Simulation summary

the relaxation of a second structure type (r2SCAN) run on orthorhombic SrI2 (strontium iodide) (space group Pnma) finished: calculated change of the functional's gap to the rutile form = 0.02 eV, change of volume to the rutile form = 12.1 %